Simulation summary

We ran r2SCAN meta-GGA on La6LuSc [Pmm2] (3 + 3 superlattice) and found that its calculated density is 6.248 g/cm³, its average nearest-neighbor distance is 3.535 Å, its unit-cell edge length a is 3.741 Å, its lattice constant b is 11.81 Å, its lattice constant c is 19.01 Å and its mean Sc–neighbor distance (12 nearest neighbors) is 3.631 Å.